{"formula": "Ni4SnSiO8", "sg": "F-43m", "xc": "r²SCAN", "electron effective mass [m0]": 0.35}
{"formula": "intermetallic Rh3CoNi3Al7", "sg": "P1", "xc": "HSE06", "DOS within ~0.4 eV of EF [states/eV per atom]": 0.350}